| Formula | Space group | Case | Functional | Remark | Result | measured |
|---|---|---|---|---|---|---|
| tetragonal YPtCd | I4mm, tetragonal | - | PBEsol | - | lattice parameter along the a axis 3.653 Å; c-axis length 9.177 Å; ρ<sub>calc</sub> 10.75 g/cm^3; average nearest-neighbour interatomic distance 2.906 Å; shortest interatomic distance d<sub>min</sub> 2.896 Å | - |
| HfZrSe<sub>2</sub>Te<sub>2</sub> | - | two-dimensional crystal | PBEsol | - | electron work function 4.96 eV | - |
| rhombohedral BaTiO<sub>3</sub> | - | Sn on the Ti site (Sn<sub>Ti</sub>), 1 in 7 | RPBE | doubtful: it includes the strain energy of another functional's geometry | substitution energy 5.35 eV | - |
| monoclinic WReSe<sub>4</sub> | Cm, monoclinic | two-dimensional crystal, 2 layers | PBE+D3(BJ) | - | electron work function 4.08 eV | - |
| MoPt2-type VPt2 | Immm | - | PBEsol | - | N(E) within ~0.2 eV of E<sub>F</sub> 0.680 states/eV per atom; average Fermi velocity 4.672 10⁵ m/s | - |
| CsCl-type CsI(110) slab | - | 6.6 Å film | PBE | - | average nearest-neighbour interatomic distance 3.935 Å; z<sub>max</sub> − z<sub>min</sub> of the slab's atomic positions 3.282 Å; shortest interatomic distance d<sub>min</sub> 3.935 Å | - |
| rhombohedral Ti<sub>2</sub>CN | R-3m, rhombohedral | Mo on the Ti site (Mo<sub>Ti</sub>), 12.5% Mo | PBEsol | - | N(E) within ~0.4 eV of E<sub>F</sub> 0.327 states/eV per atom | - |
| Sn2S3Se | Pmc21 | sheet, 1 layer | HSE06@PBE | doubtful | CBM depth below vacuum 4.95 eV | - |
| Sr2ScVO6 | I4/m | - | PBE | - | bulk modulus B 152 GPa | - |
| rhombohedral GaAlN<sub>2</sub> | R3m, rhombohedral | Cd on the Al site (Cd<sub>Al</sub>), 1 in 7 | PBEsol | - | lattice parameter along the a axis 3.176 Å; c-axis length 15.45 Å; mean dopant–neighbour distance over the 4 closest atoms 2.183 Å; change in average atomic volume 3.056 % | - |
| monoclinic ZrTiS<sub>2</sub>Se<sub>2</sub> | Pm, monoclinic | two-dimensional crystal, 1 layer | optB88-vdW | doubtful | ionization potential (IP) 5.62 eV | - |
| B4 MgSe(11-20) slab | - | 6.3 Å film | PW91 | - | theoretical VBM–CBM gap 3.00 eV | bulk MgSe (zinc blende, F-43m): band gap 4.05 eV (300 K) |
| Sn2S2SeTe | P3m1 | - | LDA | - | N(E) within ~0.4 eV of E<sub>F</sub> 0.268 states/eV per atom | - |
| monoclinic Bi<sub>2</sub>BrI<sub>5</sub> | Cm, monoclinic | two-dimensional crystal, 4 layers | HSE06 | doubtful | CBM depth below vacuum 4.31 eV | - |
| trigonal ZrSnS<sub>3</sub>Se | P3m1, trigonal | Bi on the Sn site (Bi<sub>Sn</sub>), 1 in 4 | PBE+D3(BJ) | - | lattice parameter along the a axis 3.706 Å; c-axis length 11.78 Å; mean dopant–neighbour distance over the 6 closest atoms 2.715 Å; change in average atomic volume 1.412 % | - |
| AuCu2I3 | P3m1 | neutral I vacancy (site 3 of 6), 36-atom cell, from the pure elements | PBEsol | - | E<sub>form</sub> 3.17 eV | - |
| rhombohedral TaMnB<sub>4</sub> | R3m, rhombohedral | under +1% of biaxial strain in the (0001) plane | PBEsol | - | N(E) within ~0.4 eV of E<sub>F</sub> 0.401 states/eV per atom; spin polarisation of the electronic states near the Fermi level 16.12 %; maximum atom-resolved spin moment 1.385 μB | - |
| monoclinic CuAl<sub>3</sub> | C2/m, monoclinic | Sn on the Al site (Sn<sub>Al</sub>) (next to 8 Al and 4 Cu), 1 in 27 | PBE | - | N(E) within ~0.4 eV of E<sub>F</sub> 0.342 states/eV per atom | - |
| CrB-type NiB(001) slab | - | 5.9 Å film | MACE-MPA-0 (machine-learned potential) | - | surface formation energy 2.72 J/m2 | - |
| orthorhombic PdNiGe<sub>2</sub>(010) slab | Pmn2<sub>1</sub>, orthorhombic | 11.2 Å film | optB88-vdW | - | N(E) within ~0.2 eV of E<sub>F</sub> 0.456 states/eV per atom | - |
| triclinic SnGeBi<sub>4</sub>Te<sub>8</sub> | P-1, triclinic | P on the Te site (P<sub>Te</sub>) (site 2 of 4), 1 in 16 | r2SCAN+rVV10 | - | theoretical largest gap near E<sub>F</sub> 0.703 eV; theoretical E<sub>gap</sub> (HOMO-LUMO) 0.000 eV | - |
| WMoSe3Te | P3m1 | I substituting for Se (site 6 of 6), 5.56% I | rev-vdW-DF2 | doubtful | c-axis length 26.64 Å | - |
| Ti2HfCN2 | Imm2 | (010) surface, 8.7 Å film | LDA | - | theoretical VBM–CBM gap 0.00 eV | - |
| tetragonal CdHgBr<sub>4</sub> | P-4m2, tetragonal | Ag on the Cd site (Ag<sub>Cd</sub>), under +2% of biaxial strain in the (001) plane, 1 in 4 | r²SCAN | doubtful: it includes the strain energy of another functional's geometry | substitution energy 2.79 eV | - |